Simulation summary

Task: estimate the HSE06 result for Cl6 Cs2 Mn1 Zn1 [Fm-3m].
Answer: calculated energy gap 3.4 eV

Q: What does r²SCAN give for As1 La1 O1 Rh1 [P4/nmm]?
A: The PDOS(EF) of lanthanum 5d orbitals per eV per atom of La is 0.15, the PDOS(EF) of lanthanum 4f orbitals per eV per atom of La is 0.048, the PDOS(EF) of rhodium 4d orbitals per eV per atom of Rh is 0.80, the PDOS(EF) of arsenic 4s orbitals per eV per atom of As is 0.005, the PDOS(EF) of arsenic 4p orbitals per eV per atom of As is 0.41 and the PDOS(EF) of oxygen 2p orbitals per eV per atom of O is 0.029.

Q: What does r2SCAN+rVV10 give for C26H16CuN4O4 [P-1]?
A: The minimum hydrogen–carbon bond distance d_min is 1.08 angstrom, the minimum nitrogen–carbon bond distance d_min is 1.16 angstrom, the minimum carbon–oxygen bond distance d_min is 1.24 angstrom, the NN C–C separation is 1.38 angstrom and the minimum copper–oxygen bond distance d_min is 1.93 angstrom.

Q: What does r²SCAN give for As1 Au5 Ca6 [Immm]?
A: The calculated energy gap is 0.0 eV.